Calculated properties

With HSE06 on r²SCAN geometries, we obtain for an O atom (bonded to 2 In and 2 Zn; 3.22 Å from the defect) at an O vacancy holding one H (charge -1; as H on metal; the missing O was bonded to 3 In and 1 Ga; nearest metals In at 1.6 Å, In at 1.8 Å, In at 2.2 Å, Zn at 3.5 Å and Ga at 3.6 Å) in amorphous InGaZnO4 (remark: such values missed their lab check; a learned potential made the glass; metals trap two of the electrons, and in HSE06 such forms are almost never as stable as charge +1) a NQCC C_Q for ¹⁷O of -2.55 MHz.